amorphous SiO2 with 4.1 OH per nm², reaction Mo(MeCp)(CO)2(NO) → Mo(MeCp)(CO)(NO)* + CO (Mo(MeCp)(CO)2(NO) = dicarbonyl(methylcyclopentadienyl)(nitrosyl)molybdenum) at a full inhibitor layer of bis(dimethylamino)dimethylsilane (bound by SiMe2(NMe2)2 + H* → SiC4H12N* + C2H7N; 2.1 per nm²), less one molecule per cell,, 1.45 nm² cell, gas at 10 Pa / transition-state theory on r2SCAN+rVV10 (remark: not checked against measurements; one patch of a glass that a learned potential made; the reference layer relaxed to a lower form; the slab has a lower form; with estimated vibrations) / log10 of the site-normalised net rate (s⁻¹) at 150 °C, parallel reactions not considered: -18.1 / log10 of the site-normalised net rate (s⁻¹) at 250 °C, parallel reactions not considered: -15.0 / log10 of the site-normalised net rate (s⁻¹) at 350 °C, parallel reactions not considered: -12.9
clean (111) surface of copper, reaction Ru(tmm)(CO)3 → Ru(tmm)(CO)2* + CO* (Ru(tmm)(CO)3 = tricarbonyl(trimethylenemethane)ruthenium) at a full inhibitor layer of 1,2,4-triazole (bound by triazole → C2H2N3* + ½ H2; 5.4 per nm²), less one molecule per cell,, 1.48 nm² cell, gas at 10 Pa / transition-state theory on r2SCAN+rVV10 (remark: not checked against measurements; a spectator ligand has slipped on or left its metal; from a constrained structure, not a true saddle; the inhibitors move aside, over an unknown barrier; the product can fall back, so it assumes a further step that takes 1 s; with estimated vibrations) / log10 of the site-normalised net rate (s⁻¹) at 150 °C, parallel reactions not considered: -18.8 / log10 of the site-normalised net rate (s⁻¹) at 250 °C, parallel reactions not considered: -17.8 / log10 of the site-normalised net rate (s⁻¹) at 350 °C, parallel reactions not considered: -17.0
TiN(111), with a full layer of O in the places of the next N, and H on one O in three, reaction O-H* + MoO2(acac)2 → O-MoO2(acac)* + Hacac (MoO2(acac)2 = bis(acetylacetonato)dioxomolybdenum), 1.62 nm² cell, gas at 10 Pa / transition-state theory on r2SCAN+rVV10 (remark: this method missed its lab check on sticking probabilities; a structure isn't fully relaxed; includes a rearrangement of the surface; other bonds change too; the path was followed in a higher electronic state) / log10 of the site-normalised net rate (s⁻¹) at 150 °C, parallel reactions not considered: -6.7 / log10 of the site-normalised net rate (s⁻¹) at 250 °C, parallel reactions not considered: -3.2 / log10 of the site-normalised net rate (s⁻¹) at 350 °C, parallel reactions not considered: -3.1 / log10 of the site-normalised net rate (s⁻¹) at 450 °C, parallel reactions not considered: -3.1
clean (0001) surface of ruthenium, reaction [C4H9S]* + Ta(NtBu)(NMe2)3 → NMe2* + [C4H9S]Ta(NtBu)(NMe2)2 (Ta(NtBu)(NMe2)3 = (tert-butylimido)tris(dimethylamido)tantalum) at a full inhibitor layer of butanethiol (bound by BuSH → C4H9S* + ½ H2; 5.7 per nm²), 1.57 nm² cell, gas at 10 Pa / transition-state theory on r2SCAN+rVV10 (remark: not checked against measurements; a surface atom is drawn up, over an unknown barrier; from a constrained structure, not a true saddle; the final products' energy is unknown; with estimated vibrations) / log10 of the site-normalised net rate (s⁻¹) at 150 °C, parallel reactions not considered: -103.5 / log10 of the site-normalised net rate (s⁻¹) at 250 °C, parallel reactions not considered: -85.0 / log10 of the site-normalised net rate (s⁻¹) at 350 °C, parallel reactions not considered: -72.4
clean (0001) surface of cobalt, reaction C2H5O* + H2 → EtOH + H* at a full inhibitor layer of ethanol (bound by EtOH → C2H5O* + ½ H2; 5.4 per nm²), 1.47 nm² cell, gas at 10 Pa / transition-state theory on optB88-vdW//r2SCAN+rVV10 (remark: r2SCAN+rVV10 missed its lab check on layers' densities and losses; a bond of the adsorbed molecule is much longer than in the gas; the loss may only thin the layer) / log10 of the site-normalised net rate (s⁻¹) at 150 °C, parallel reactions not considered: -4.5 / log10 of the site-normalised net rate (s⁻¹) at 250 °C, parallel reactions not considered: -3.1 / log10 of the site-normalised net rate (s⁻¹) at 350 °C, parallel reactions not considered: -2.1 / log10 of the site-normalised net rate (s⁻¹) at 450 °C, parallel reactions not considered: -1.4
native copper oxide modeled as Cu₂O(100) with 5.6 bridging OH nm⁻², reaction HfCl4 → HfCl3* + Cl* at a full inhibitor layer of 3-hexyne (bound by hexyne + H* → C6H11*; 2.8 per nm²), 1.43 nm² cell, gas at 10 Pa / transition-state theory on HSE06-D3(BJ)//r2SCAN+rVV10 (remark: not checked against measurements; from a constrained structure, not a true saddle; in the adsorbed product the ligand only bridges to the surface; no saddle was found; the product can fall back, so it assumes a further step that takes 1 s; with estimated vibrations) / log10 of the site-normalised net rate (s⁻¹) at 150 °C, parallel reactions not considered: 3.9 / log10 of the site-normalised net rate (s⁻¹) at 250 °C, parallel reactions not considered: 3.2 / log10 of the site-normalised net rate (s⁻¹) at 350 °C, parallel reactions not considered: 0.8
wurtzite-type CoO(0001) surface with a bridging OH coverage of 5.7 nm⁻² (model of the native oxide of Co), reaction O-H* + Ru(cymene)(chd) → O-Ru(chd)(cymene·H)* (Ru(cymene)(chd) = (1,3-cyclohexadiene)(p-cymene)ruthenium), 1.40 nm² cell, gas at 10 Pa / transition-state theory on rev-vdW-DF2//r2SCAN+rVV10 (remark: this method missed its lab check on sticking probabilities; a lower path may exist; the product can fall back, so it assumes a further step that takes 1 s; this method nearly closes the oxide's gap; with estimated vibrations) / log10 of the site-normalised net rate (s⁻¹) at 150 °C, parallel reactions not considered: -15.7 / log10 of the site-normalised net rate (s⁻¹) at 250 °C, parallel reactions not considered: -15.8 / log10 of the site-normalised net rate (s⁻¹) at 350 °C, parallel reactions not considered: -15.8 / log10 of the site-normalised net rate (s⁻¹) at 450 °C, parallel reactions not considered: -15.9
clean (110) surface of tantalum, reaction HfCl4 → HfCl3* + Cl* at a full inhibitor layer of aniline (bound by aniline → C6H6N* + ½ H2; 2.4 per nm²), less one molecule per cell,, 1.23 nm² cell, gas at 10 Pa / transition-state theory on r2SCAN+rVV10 (remark: not checked against measurements; the product can fall back, so it assumes a further step that takes 1 s; with estimated vibrations) / log10 of the site-normalised net rate (s⁻¹) at 150 °C, parallel reactions not considered: -5.4 / log10 of the site-normalised net rate (s⁻¹) at 250 °C, parallel reactions not considered: -4.2 / log10 of the site-normalised net rate (s⁻¹) at 350 °C, parallel reactions not considered: -3.4
clean (110) surface of molybdenum, reaction Ta(NtBu)(NMe2)3 → C10H26N4Ta* + H* (by C-H scission; Ta(NtBu)(NMe2)3 = (tert-butylimido)tris(dimethylamido)tantalum) at a full inhibitor layer of butanethiol (bound by BuSH → C4H9S* + ½ H2; 5.9 per nm²), 1.54 nm² cell, gas at 10 Pa / transition-state theory on rev-vdW-DF2//r2SCAN+rVV10 (remark: not checked against measurements; from a constrained structure, not a true saddle; the final products' energy is unknown; the inhibitors move aside, over an unknown barrier; with estimated vibrations) / log10 of the site-normalised net rate (s⁻¹) at 150 °C, parallel reactions not considered: -79.4 / log10 of the site-normalised net rate (s⁻¹) at 250 °C, parallel reactions not considered: -65.4 / log10 of the site-normalised net rate (s⁻¹) at 350 °C, parallel reactions not considered: -55.9
amorphous HfO2 with 6.7 OH per nm², reaction [C7H5O2]* + HfCl4 → Cl* + [C7H5O2]HfCl3* at a full inhibitor layer of benzoic acid (bound by PhCOOH + OH* → C7H5O2* + H2O; 5.0 per nm²), less one molecule per cell,, 1.19 nm² cell, gas at 10 Pa / transition-state theory on ωB97M-V//r2SCAN+rVV10 (remark: not checked against measurements; an unconfirmed saddle; in the adsorbed product the ligand only bridges to the surface; one patch of a glass that a learned potential made; other bonds change too; the product can fall back, so it assumes a further step that takes 1 s; with estimated vibrations) / log10 of the site-normalised net rate (s⁻¹) at 150 °C, parallel reactions not considered: -7.5 / log10 of the site-normalised net rate (s⁻¹) at 250 °C, parallel reactions not considered: -8.7 / log10 of the site-normalised net rate (s⁻¹) at 350 °C, parallel reactions not considered: -9.4
Si(100)-(2×1) with two Cl per dimer, one on each dimer atom, reaction Mo(PhEt)2 → Mo(PhEt)* + PhEt (Mo(PhEt)2 = bis(ethylbenzene)molybdenum), 1.18 nm² cell, gas at 10 Pa / transition-state theory on optB88-vdW//r2SCAN+rVV10 (remark: r2SCAN+rVV10 missed its lab check on sticking probabilities; a lower path may exist; a structure isn't fully relaxed; an electron probably moves on adsorption; from a constrained structure, not a true saddle; its electronic state is in doubt; with estimated vibrations) / log10 of the site-normalised net rate (s⁻¹) at 150 °C, parallel reactions not considered: -14.2 / log10 of the site-normalised net rate (s⁻¹) at 250 °C, parallel reactions not considered: -11.6 / log10 of the site-normalised net rate (s⁻¹) at 350 °C, parallel reactions not considered: -10.2 / log10 of the site-normalised net rate (s⁻¹) at 450 °C, parallel reactions not considered: -9.2
hydroxylated m-ZrO₂(1̄11) with 4.5 nm⁻² bridging OH, after O-H* + MoOF₄ → O-MoOF₃* + HF, reaction MoOF3* + H2 → MoHOF2* + HF, 1.33 nm² cell, gas at 10 Pa / transition-state theory on HSE06-D3(BJ)//r2SCAN+rVV10 (remark: not checked against measurements; includes a rearrangement of the surface; the saddle may be that of another motion) / log10 of the site-normalised net rate (s⁻¹) at 150 °C, parallel reactions not considered: -10.4 / log10 of the site-normalised net rate (s⁻¹) at 250 °C, parallel reactions not considered: -7.8 / log10 of the site-normalised net rate (s⁻¹) at 350 °C, parallel reactions not considered: -6.1 / log10 of the site-normalised net rate (s⁻¹) at 450 °C, parallel reactions not considered: -4.8
bare WC(0001) with W termination, reaction MoO2Cl2 → MoOCl* + O* + Cl* (in which further bonds part too), 0.88 nm² cell, gas at 10 Pa / transition-state theory on r2SCAN+rVV10 (remark: this method missed its lab check on sticking probabilities; a bond of the adsorbed molecule is much longer than in the gas; a lower path may exist; a lower, reacted state exists; a structure isn't fully relaxed; other bonds change too; with estimated vibrations) / log10 of the site-normalised net rate (s⁻¹) at 150 °C, parallel reactions not considered: -2.7 / log10 of the site-normalised net rate (s⁻¹) at 250 °C, parallel reactions not considered: 0.2 / log10 of the site-normalised net rate (s⁻¹) at 350 °C, parallel reactions not considered: 2.2 / log10 of the site-normalised net rate (s⁻¹) at 450 °C, parallel reactions not considered: 3.5
clean (110) surface of tungsten, reaction [C6H5O3P]H* + MoCl5 → [C6H5O3P]MoCl4* + HCl at a full inhibitor layer of phenylphosphonic acid (bound by PhPO3H2 → PC6H6O3* + ½ H2; 2.0 per nm²), 1.48 nm² cell, gas at 10 Pa / transition-state theory on r2SCAN+rVV10 (remark: not checked against measurements; the adsorbed precursor is ionized, so this holds only at about one per cell; with estimated vibrations) / log10 of the site-normalised net rate (s⁻¹) at 250 °C, parallel reactions not considered: 4.1 / log10 of the site-normalised net rate (s⁻¹) at 400 °C, parallel reactions not considered: 4.1 / log10 of the site-normalised net rate (s⁻¹) at 550 °C, parallel reactions not considered: 4.0
clean (111) surface of rhodium, reaction Ru(EtCp)2 → C14H17Ru* + H* (by C-H scission; Ru(EtCp)2 = bis(ethylcyclopentadienyl)ruthenium) at a full inhibitor layer of (dimethylamino)trimethylsilane (bound by SiMe3(NMe2) → SiC5H14N* + ½ H2; 2.0 per nm²), less one molecule per cell,, 0.99 nm² cell, gas at 10 Pa / transition-state theory on r2SCAN+rVV10 (remark: not checked against measurements; assumes that the H is carried off; crowded by its periodic images; r2SCAN+rVV10's magnetism here may be an artefact; with estimated vibrations) / log10 of the site-normalised net rate (s⁻¹) at 150 °C, parallel reactions not considered: 4.2 / log10 of the site-normalised net rate (s⁻¹) at 250 °C, parallel reactions not considered: 4.0 / log10 of the site-normalised net rate (s⁻¹) at 350 °C, parallel reactions not considered: 3.6
a-Si₃N₄ with 4.3 F/nm² and 4.3 NH/nm², reaction N-H* + Ru(dmbd)(CO)3 → N-Ru(CO)3(dmbd·H)* (Ru(dmbd)(CO)3 = tricarbonyl(2,3-dimethylbutadiene)ruthenium), 1.16 nm² cell, gas at 10 Pa / transition-state theory on ωB97M-V//r2SCAN+rVV10 (remark: r2SCAN+rVV10 missed its lab check on sticking probabilities; its edge-sharing tetrahedra may be unusually reactive; one patch of a glass that a learned potential made; the product can fall back, so it assumes a further step that takes 1 s; the slab has a lower form; with estimated vibrations) / log10 of the site-normalised net rate (s⁻¹) at 150 °C, parallel reactions not considered: -19.2 / log10 of the site-normalised net rate (s⁻¹) at 250 °C, parallel reactions not considered: -16.0 / log10 of the site-normalised net rate (s⁻¹) at 350 °C, parallel reactions not considered: -13.9 / log10 of the site-normalised net rate (s⁻¹) at 450 °C, parallel reactions not considered: -13.6
OH/H-terminated Si₀.₅Ge₀.₅(100) (Si-OH and Ge-H on every dimer, alternating from side to side along the row), reaction Ge-H* + RuO4 → Ge-(RuO4·H)*, 1.22 nm² cell, gas at 10 Pa / transition-state theory on rev-vdW-DF2//r2SCAN+rVV10 (remark: this method missed its lab check on sticking probabilities; a lower, reacted state exists; an electron probably moves on adsorption; its electronic state is in doubt; one random arrangement of the alloy) / log10 of the site-normalised net rate (s⁻¹) at 150 °C, parallel reactions not considered: 4.3 / log10 of the site-normalised net rate (s⁻¹) at 250 °C, parallel reactions not considered: 4.3 / log10 of the site-normalised net rate (s⁻¹) at 350 °C, parallel reactions not considered: 4.2 / log10 of the site-normalised net rate (s⁻¹) at 450 °C, parallel reactions not considered: 4.0
amorphous Al₂O₃ with 7.2 OH/nm², reaction [C7H5O2]* + MoCl5 → Cl* + [C7H5O2]MoCl4* at a full inhibitor layer of benzoic acid (bound by PhCOOH + OH* → C7H5O2* + H2O; 4.5 per nm²), 1.11 nm² cell, gas at 10 Pa / transition-state theory on optB88-vdW//r2SCAN+rVV10 (remark: not checked against measurements; from a constrained structure, not a true saddle; one patch of a glass that a learned potential made; the final products' energy is unknown; the slab has a lower form; with estimated vibrations) / log10 of the site-normalised net rate (s⁻¹) at 250 °C, parallel reactions not considered: -34.5 / log10 of the site-normalised net rate (s⁻¹) at 400 °C, parallel reactions not considered: -27.3 / log10 of the site-normalised net rate (s⁻¹) at 550 °C, parallel reactions not considered: -22.8
amorphous WO₃ with an OH density of 4.1 nm⁻², as a model of native W oxide, reaction O-[C5H13O2Si]* + MoO2Cl2 → O-MoOCl2(O[C5H13O2Si])* at a full inhibitor layer of trimethoxy(propyl)silane (bound by Si(nPr)(OMe)3 + H* → SiC5H13O2* + CH4O; 2.0 per nm²), less one molecule per cell,, 1.46 nm² cell, gas at 10 Pa / transition-state theory on ωB97M-V//r2SCAN+rVV10 (remark: not checked against measurements; from a constrained structure, not a true saddle; one patch of a glass that a learned potential made; the product can fall back, so it assumes a further step that takes 1 s; with estimated vibrations) / log10 of the site-normalised net rate (s⁻¹) at 250 °C, parallel reactions not considered: -14.8 / log10 of the site-normalised net rate (s⁻¹) at 400 °C, parallel reactions not considered: -14.6 / log10 of the site-normalised net rate (s⁻¹) at 550 °C, parallel reactions not considered: -14.4
amorphous MoO3 with 4.1 OH per nm² (a model of molybdenum's native oxide), reaction O-H* + MoO2Cl2 → O-MoO2Cl* + HCl at a full inhibitor layer of bis(dimethylamino)dimethylsilane (bound by SiMe2(NMe2)2 + H* → SiC4H12N* + C2H7N; 2.0 per nm²), less one molecule per cell,, 1.46 nm² cell, gas at 10 Pa / transition-state theory on optB88-vdW//r2SCAN+rVV10 (remark: not checked against measurements; one patch of a glass that a learned potential made; with estimated vibrations) / log10 of the site-normalised net rate (s⁻¹) at 250 °C, parallel reactions not considered: 3.2 / log10 of the site-normalised net rate (s⁻¹) at 400 °C, parallel reactions not considered: 2.4 / log10 of the site-normalised net rate (s⁻¹) at 550 °C, parallel reactions not considered: 1.9
GaN(0001) fully covered by OH and H₂O in a 3:1 ratio, one per top Ga site, reaction Mo(CO)6 → Mo(CO)5* + CO, 1.05 nm² cell, gas at 10 Pa / transition-state theory on optB88-vdW//r2SCAN+rVV10 (remark: r2SCAN+rVV10 missed its lab check on sticking probabilities; the polar slab has an unscreened field; the slab has a lower form) / log10 of the site-normalised net rate (s⁻¹) at 150 °C, parallel reactions not considered: -10.8 / log10 of the site-normalised net rate (s⁻¹) at 250 °C, parallel reactions not considered: -8.8 / log10 of the site-normalised net rate (s⁻¹) at 350 °C, parallel reactions not considered: -7.4 / log10 of the site-normalised net rate (s⁻¹) at 450 °C, parallel reactions not considered: -6.3
disordered RuO2 layer on Ru(0001), with 3.8 OH per nm² (a model of ruthenium's native oxide), reaction Ru(EtCp)2 → C14H17Ru* + H* (by C-H scission; Ru(EtCp)2 = bis(ethylcyclopentadienyl)ruthenium) at a full inhibitor layer of butylphosphonic acid (bound by BuPO3H2 + OH* → PC4H10O3* + H2O; 3.8 per nm²), 1.57 nm² cell, gas at 10 Pa / transition-state theory on rev-vdW-DF2//r2SCAN+rVV10 (remark: not checked against measurements; its electronic state is in doubt; one patch of a glass that a learned potential made; the product can fall back, so it assumes a further step that takes 1 s; with estimated vibrations) / log10 of the site-normalised net rate (s⁻¹) at 150 °C, parallel reactions not considered: -37.8 / log10 of the site-normalised net rate (s⁻¹) at 250 °C, parallel reactions not considered: -33.4 / log10 of the site-normalised net rate (s⁻¹) at 350 °C, parallel reactions not considered: -30.3
clean (111) surface of platinum, reaction Ru(acac)2(CO)2 → Ru(acac)2(CO)* + CO* (Ru(acac)2(CO)2 = bis(acetylacetonato)dicarbonylruthenium), 1.67 nm² cell, gas at 10 Pa / transition-state theory on rev-vdW-DF2//r2SCAN+rVV10 (remark: this method missed its lab check on sticking probabilities; its electronic state is in doubt; the adsorbed molecule has a nearly broken bond; the product can fall back, so it assumes a further step that takes 1 s; with estimated vibrations) / log10 of the site-normalised net rate (s⁻¹) at 150 °C, parallel reactions not considered: 2.4 / log10 of the site-normalised net rate (s⁻¹) at 250 °C, parallel reactions not considered: 3.7 / log10 of the site-normalised net rate (s⁻¹) at 350 °C, parallel reactions not considered: 3.2 / log10 of the site-normalised net rate (s⁻¹) at 450 °C, parallel reactions not considered: 1.7
bare CoSi₂(111) slab with a Si-Co-Si top trilayer, reaction Ru(tmm)(CO)3 → Ru(tmm)(CO)2* + CO* (Ru(tmm)(CO)3 = tricarbonyl(trimethylenemethane)ruthenium) at a full inhibitor layer of (dimethylamino)trimethylsilane (bound by SiMe3(NMe2) → SiC5H14N* + H*; 2.7 per nm²), less one molecule per cell,, 1.10 nm² cell, gas at 10 Pa / transition-state theory on r2SCAN+rVV10 (remark: not checked against measurements; from a constrained structure, not a true saddle; the top may be a constrained point on the way into the layer; with estimated vibrations) / log10 of the site-normalised net rate (s⁻¹) at 150 °C, parallel reactions not considered: -7.0 / log10 of the site-normalised net rate (s⁻¹) at 250 °C, parallel reactions not considered: -5.9 / log10 of the site-normalised net rate (s⁻¹) at 350 °C, parallel reactions not considered: -5.2
Ge(100)-(2×1) with two H per dimer, one on each dimer atom, reaction Ge-H* + MoO2Cl2 → Ge-MoO2Cl* + HCl, 1.28 nm² cell, gas at 10 Pa / transition-state theory on optB88-vdW//r2SCAN+rVV10 (remark: r2SCAN+rVV10 missed its lab check on sticking probabilities; with estimated vibrations) / log10 of the site-normalised net rate (s⁻¹) at 150 °C, parallel reactions not considered: -6.9 / log10 of the site-normalised net rate (s⁻¹) at 250 °C, parallel reactions not considered: -5.5 / log10 of the site-normalised net rate (s⁻¹) at 350 °C, parallel reactions not considered: -4.6 / log10 of the site-normalised net rate (s⁻¹) at 450 °C, parallel reactions not considered: -3.9